Calculated properties

r2SCAN meta-GGA run on Pd3Pt4Sn [Pmma, No. 51] finished: smallest platinum–platinum separation d_min = 2.71 Å, nearest-neighbour Pd–Pt distance = 2.77 Å, smallest palladium–palladium separation d_min = 2.78 Å, nearest-neighbour Pd–Sn distance = 2.79 Å
r2SCAN+rVV10 run on C14H17ClO3S [P21, No. 4] finished: nearest-neighbour H–O distance = 0.98 Å, nearest-neighbour C–H distance = 1.08 Å, nearest-neighbour C–O distance = 1.21 Å, smallest carbon–carbon separation d_min = 1.39 Å, nearest-neighbour C–S distance = 1.78 Å, nearest-neighbour C–Cl distance = 1.80 Å
r2SCAN meta-GGA run on CrAgAu6 [P4/mmm, No. 123] finished: smallest gold–gold separation d_min = 2.87 Å, nearest-neighbour Cr–Au distance = 2.87 Å, nearest-neighbour Ag–Au distance = 2.91 Å
r2SCAN meta-GGA run on Ba3SrMg8 [R3m, No. 160] finished: smallest magnesium–magnesium separation d_min = 3.26 Å, nearest-neighbour Ba–Mg distance = 3.82 Å, nearest-neighbour Sr–Mg distance = 3.83 Å
r2SCAN meta-GGA run on Zn2GaAl4 [R-3m, No. 166] finished: nearest-neighbour Zn–Al distance = 2.77 Å, smallest gallium–gallium separation d_min = 2.81 Å
r2SCAN meta-GGA run on LaAlWO6 [P312, No. 149] finished: nearest-neighbour Al–O distance = 1.90 Å, nearest-neighbour W–O distance = 1.92 Å, nearest-neighbour La–O distance = 2.45 Å
r2SCAN+rVV10 run on Bi2Nb3Se6 [P63/mcm, No. 193] finished: nearest-neighbour Nb–Se distance = 2.59 Å, nearest-neighbour Bi–Se distance = 2.91 Å
r2SCAN meta-GGA run on NbAuZnAl [Pmmm, No. 47] finished: nearest-neighbour Au–Zn distance = 2.78 Å, nearest-neighbour Nb–Al distance = 2.78 Å
r2SCAN+rVV10 run on TlCa2AcTe4 [P2/m] finished: nearest-neighbour Ca–Te distance = 3.17 Å, nearest-neighbour Ac–Te distance = 3.31 Å, nearest-neighbour Tl–Te distance = 3.35 Å
r2SCAN meta-GGA run on Ca4In5Sn2 [P2/m, No. 10] finished: smallest tin–tin separation d_min = 2.92 Å, smallest indium–indium separation d_min = 3.05 Å, nearest-neighbour In–Sn distance = 3.09 Å, nearest-neighbour Ca–Sn distance = 3.24 Å, nearest-neighbour Ca–In distance = 3.32 Å
r2SCAN+rVV10 run on NbI3BrCl [P-1, No. 2] finished: nearest-neighbour Nb–Cl distance = 2.33 Å, nearest-neighbour Nb–Br distance = 2.47 Å, nearest-neighbour Nb–I distance = 2.65 Å
r2SCAN+U run on Ba3NiSb2O9 [P-3m1] finished: nearest-neighbour Sb–O distance = 1.95 Å, nearest-neighbour Ni–O distance = 2.11 Å, nearest-neighbour Ba–O distance = 2.86 Å
r2SCAN meta-GGA run on PbCrPa2O8 [Cmmm, No. 65] finished: nearest-neighbour Cr–O distance = 1.98 Å, nearest-neighbour Pa–O distance = 2.13 Å, nearest-neighbour Pb–O distance = 2.27 Å
r2SCAN+rVV10 run on AuSb2Xe2F12 [P-1, No. 2] finished: nearest-neighbour Sb–F distance = 1.87 Å, nearest-neighbour Au–F distance = 2.15 Å, nearest-neighbour Au–Xe distance = 2.73 Å
r2SCAN meta-GGA run on AgCuSbS4 [Imma, No. 74] finished: nearest-neighbour Cu–S distance = 2.34 Å, nearest-neighbour Ag–S distance = 2.44 Å, nearest-neighbour Sb–S distance = 2.55 Å
r2SCAN meta-GGA run on MnFe3Pt12 [P4/mmm, No. 123] finished: nearest-neighbour Fe–Pt distance = 2.72 Å, smallest platinum–platinum separation d_min = 2.73 Å, nearest-neighbour Mn–Pt distance = 2.76 Å